Simulation summary

the barium scandium iron oxide Ba3ScFe2O9 (space group P-3m1) was studied in PBEsol+DMFT, where its max. long-lived d moment (PM state) equals 3.414 μB and its highest instantaneous on-site magnetic moment of the d electrons equals 3.620 μB.

Within PBEsol+DMFT, the barium rhodium silicide BaRh6Si4 (space group P-6m2) is found to have a max. long-lived d moment (PM state) of 0.039 μB and a highest instantaneous on-site magnetic moment of the d electrons of 1.166 μB.

Ni(Ge) in post-perovskite MgGeO3 (space group Cmcm) (1/6 substitution) was studied in PBEsol+DMFT, where its max. long-lived d moment (PM state) equals 0.000 μB and its highest instantaneous on-site magnetic moment of the d electrons equals 1.170 μB.

Within PBEsol+DMFT, Cl(C) in rhombohedral Ni3C (25% Cl substitution) is found to have a max. long-lived d moment (PM state) of 0.090 μB and a highest instantaneous on-site magnetic moment of the d electrons of 1.053 μB.